Calculated properties

- Mo3Ga2B2 in Immm: rev-vdW-DF2 density of states within about 0.4 eV of the Fermi level 0.689 states/eV per atom
- ordered GaAlSTe1.5Se0.5 in P1: r²SCAN volume 28.1 Å³/atom
- In4Al2P2SbAs3 in Pm: r²SCAN mean distance from As to its 4 nearest neighbours 2.591 Å, mean distance from Sb to its 4 nearest neighbours 2.742 Å
- magnesium orthosilicate (Mg2SiO4) in P-3m1, Pt_Mg center (site 2 of 2), 6.25% Pt doping: HSE lattice constant a 5.968 Å, lattice constant c 4.806 Å, mean distance from the doped site to its 6 nearest neighbours 2.236 Å, change in volume per atom 1.504 %